Q: What does PBEsol give for a (100) thin film of LaZnAs2 (about 8 Å thick, orientation given in the ordered crystal's axes, with magnesium in place of the outermost zinc)?
A: The average nearest-neighbor distance ⟨dNN⟩ is 2.635 Å, the vertical height h between the lowest and highest atoms is 7.396 Å and the distance from a substituent to the closest unsubstituted atom of the slab is 2.564 Å.

Task: estimate the PBEsol result for the (110) surface of HfMnAu4 (P4/mmm) (9.8 Å film).
Answer: average nearest-neighbor distance ⟨dNN⟩ 2.786 Å, extent of the slab's atomic coordinates along the surface normal 7.431 Å and smallest interatomic separation 2.742 Å

Q: What does r2SCAN give for the (10-11) surface of Ca4Pt3 (R-3m) (12.4 Å film)?
A: The average nearest-neighbor distance ⟨dNN⟩ is 2.871 Å, the extent of the slab's atomic coordinates along the surface normal is 11.43 Å and the smallest interatomic separation is 2.756 Å.

Task: estimate the r2SCAN result for the (100) surface of Ni2Si (P4/nmm) (15.3 Å film).
Answer: average nearest-neighbor distance ⟨dNN⟩ 2.235 Å, extent of the slab's atomic coordinates along the surface normal 13.71 Å and smallest interatomic separation 2.208 Å

Task: estimate the r2SCAN result for CrCu8 (100) (I4/mmm) (film thickness 7.6 Å).
Answer: average nearest-neighbor distance ⟨dNN⟩ 2.483 Å, extent of the slab's atomic coordinates along the surface normal 6.213 Å and smallest interatomic separation 2.434 Å

Q: What does r2SCAN give for the (001) surface of CaIrIn2 (Cmcm) (8.0 Å film)?
A: The average nearest-neighbor distance ⟨dNN⟩ is 2.766 Å, the extent of the slab's atomic coordinates along the surface normal is 7.031 Å and the smallest interatomic separation is 2.671 Å.

Q: What does r2SCAN give for the (10-11) surface of MgCoO3 (R-3) (8.1 Å film)?
A: The average nearest-neighbor distance ⟨dNN⟩ is 1.833 Å, the extent of the slab's atomic coordinates along the surface normal is 7.818 Å and the smallest interatomic separation is 1.697 Å.

Q: What does r2SCAN give for Ti2GaN (10-10) (P63/mmc) (film thickness 10.3 Å)?
A: The average nearest-neighbor distance ⟨dNN⟩ is 2.213 Å, the extent of the slab's atomic coordinates along the surface normal is 9.332 Å and the smallest interatomic separation is 2.007 Å.

Q: What does r2SCAN give for the (11-20) surface of La4N2O (R-3m) (9.1 Å film)?
A: The average nearest-neighbor distance ⟨dNN⟩ is 2.386 Å, the extent of the slab's atomic coordinates along the surface normal is 7.655 Å and the smallest interatomic separation is 2.205 Å.

Q: What does HSE06 give for MgCd4SeTe4 (010) (Cm) (film thickness 4.5 Å)?
A: The average nearest-neighbor distance ⟨dNN⟩ is 2.683 Å, the extent of the slab's atomic coordinates along the surface normal is 2.983 Å and the smallest interatomic separation is 2.580 Å.

Task: estimate the r2SCAN result for YScPd4Sn2 (11-20) (R-3m) (film thickness 6.9 Å).
Answer: average nearest-neighbor distance ⟨dNN⟩ 2.767 Å, extent of the slab's atomic coordinates along the surface normal 4.937 Å and smallest interatomic separation 2.671 Å

Task: estimate the PBEsol result for YCoRuGe2 (100) (I-4m2) (film thickness 4.0 Å).
Answer: average nearest-neighbor distance ⟨dNN⟩ 2.459 Å, extent of the slab's atomic coordinates along the surface normal 3.446 Å and smallest interatomic separation 2.383 Å

Q: What does PBEsol give for a (0001) thin film of Pt3Zn2 (≈11-Å-thick layer, film plane {111} in the underlying cubic frame, outermost Pt exchanged for Rh)?
A: The average nearest-neighbor distance ⟨dNN⟩ is 2.553 Å, the vertical height h between the lowest and highest atoms is 8.112 Å and the distance from a substituent to the closest unsubstituted atom of the slab is 2.525 Å.

Q: What does r2SCAN give for V3W6Cr2 (110) (C2/m) (film thickness 12.7 Å)?
A: The average nearest-neighbor distance ⟨dNN⟩ is 2.546 Å, the extent of the slab's atomic coordinates along the surface normal is 11.73 Å and the smallest interatomic separation is 2.366 Å.

Task: estimate the HSE06 result for Sn2STe (010) (Pmc21) (film thickness 4.6 Å).
Answer: average nearest-neighbor distance ⟨dNN⟩ 2.660 Å, extent of the slab's atomic coordinates along the surface normal 2.575 Å and smallest interatomic separation 2.536 Å

Task: estimate the HSE06 result for the (010) surface of CdZn2Se3 (Cc) (6.1 Å film).
Answer: average nearest-neighbor distance ⟨dNN⟩ 2.441 Å, extent of the slab's atomic coordinates along the surface normal 4.322 Å and smallest interatomic separation 2.388 Å

Task: estimate the PBEsol result for a (100) film of SrMg2Ag4 (about 11 Å thick (on the ordered crystal's own axes), with Au for the outermost Ag).
Answer: average nearest-neighbor distance ⟨dNN⟩ 2.815 Å, vertical height h between the lowest and highest atoms 9.553 Å and distance from a substituent to the closest unsubstituted atom of the slab 2.698 Å

Q: What does r2SCAN give for SrIrCuO5 (110) (C2/c) (film thickness 10.1 Å)?
A: The average nearest-neighbor distance ⟨dNN⟩ is 1.925 Å, the extent of the slab's atomic coordinates along the surface normal is 8.719 Å and the smallest interatomic separation is 1.793 Å.

Task: estimate the r2SCAN result for NiZn2Al6 (10-10) (P-62m) (film thickness 6.0 Å).
Answer: average nearest-neighbor distance ⟨dNN⟩ 2.522 Å, extent of the slab's atomic coordinates along the surface normal 4.379 Å and smallest interatomic separation 2.443 Å

Task: estimate the r2SCAN+D3(BJ) result for a two-dimensional crystal of TiS5 (Cmcm) (3L).
Answer: average nearest-neighbor distance ⟨dNN⟩ 2.250 Å, vertical height h between the lowest and highest atoms 17.61 Å and average layer spacing d_avg 6.408 Å

Q: What does HSE06+D3 give for a two-dimensional crystal of vanadyl difluoride (VOF2) (Imm2) (2L)?
A: The average nearest-neighbor distance ⟨dNN⟩ is 1.780 Å, the vertical height h between the lowest and highest atoms is 6.870 Å and the average layer spacing d_avg is 4.430 Å.

Task: estimate the r2SCAN result for Hf2VCN2 (11-20) (P3m1) (film thickness 9.4 Å).
Answer: average nearest-neighbor distance ⟨dNN⟩ 2.066 Å, extent of the slab's atomic coordinates along the surface normal 7.883 Å and smallest interatomic separation 1.848 Å

Q: What does PBEsol give for MnCoGe (11-20) (P63/mmc) (film thickness 6.0 Å)?
A: The average nearest-neighbor distance ⟨dNN⟩ is 2.410 Å, the extent of the slab's atomic coordinates along the surface normal is 4.398 Å and the smallest interatomic separation is 2.335 Å.

Task: estimate the r2SCAN result for Ca3NiAl3Si2 (10-10) (P-62m) (film thickness 17.7 Å).
Answer: average nearest-neighbor distance ⟨dNN⟩ 2.720 Å, extent of the slab's atomic coordinates along the surface normal 16.93 Å and smallest interatomic separation 2.629 Å

Task: estimate the r2SCAN result for MoCoNi2Si5 (100) (I-4m2) (film thickness 7.5 Å).
Answer: average nearest-neighbor distance ⟨dNN⟩ 2.294 Å, extent of the slab's atomic coordinates along the surface normal 5.856 Å and smallest interatomic separation 2.199 Å

Task: estimate the r2SCAN result for the (010) surface of Pd6ZnIn5 (C2/m) (13.7 Å film).
Answer: average nearest-neighbor distance ⟨dNN⟩ 2.714 Å, extent of the slab's atomic coordinates along the surface normal 11.72 Å and smallest interatomic separation 2.596 Å

Q: What does PBEsol give for a (10-11) thin film of Ta6Al7 (thickness ~13 Å, Si replacing the outermost Al atoms)?
A: The average nearest-neighbor distance ⟨dNN⟩ is 2.618 Å, the vertical height h between the lowest and highest atoms is 12.38 Å and the distance from a substituent to the closest unsubstituted atom of the slab is 2.637 Å.

Q: What does r2SCAN give for V2Pd2C (10-11) (R-3m) (film thickness 7.3 Å)?
A: The average nearest-neighbor distance ⟨dNN⟩ is 2.239 Å, the extent of the slab's atomic coordinates along the surface normal is 6.269 Å and the smallest interatomic separation is 1.963 Å.

Q: What does rev-vdW-DF2 give for a sheet of MnS2 (P63mc) (2 layers)?
A: The average nearest-neighbor distance ⟨dNN⟩ is 2.319 Å, the vertical height h between the lowest and highest atoms is 8.400 Å and the average layer spacing d_avg is 5.701 Å.

Task: estimate the r2SCAN result for PtNi4CuAl4 (010) (Amm2) (film thickness 5.7 Å).
Answer: average nearest-neighbor distance ⟨dNN⟩ 2.476 Å, extent of the slab's atomic coordinates along the surface normal 4.111 Å and smallest interatomic separation 2.407 Å

Q: What does r2SCAN give for La4Zn2In (0001) (R-3m) (film thickness 8.4 Å)?
A: The average nearest-neighbor distance ⟨dNN⟩ is 3.231 Å, the extent of the slab's atomic coordinates along the surface normal is 6.479 Å and the smallest interatomic separation is 3.228 Å.

Task: estimate the r2SCAN result for the (110) surface of Ru2AuAl3 (P4/mmm) (4.3 Å film).
Answer: average nearest-neighbor distance ⟨dNN⟩ 2.541 Å, extent of the slab's atomic coordinates along the surface normal 2.603 Å and smallest interatomic separation 2.501 Å